With r2SCAN on r2SCAN+rVV10 geometries, we obtain for a surface Ru atom (bonded to 9 Ru, and to O of the adsorbate; 1.2 Å below the adsorbate-free surface's top heavy atom) beside intact adsorbed CO2 on Ru(0001)-p(2×2)-O (θ = 1/4, hcp sites) (adsorbate coverage of 0.99 per nm²) a Bader charge of Ru (ground state) of 0.09 e and a Bader charge of Ru (with the core hole, counting its charge) of -0.19 e.